{"compound": "orthorhombic CdIn2GeN4", "space_group": "Pmn21", "method": "an estimate of the branch point (r²SCAN)", "E_CNL − E_V [eV]": 1.57}
{"compound": "tetragonal zinc carbodiimide", "space_group": "I-42d", "method": "an estimate of the branch point (r²SCAN)", "E_CNL − E_V [eV]": 1.73}
{"compound": "cubic Ca3AsBr3", "space_group": "Pm-3m", "method": "an estimate of the branch point (r²SCAN)", "E_CNL − E_V [eV]": 0.47}
{"compound": "orthorhombic cadmium gallium oxide", "space_group": "Pnma", "method": "an estimate of the branch point (r²SCAN)", "E_CNL − E_V [eV]": 2.97}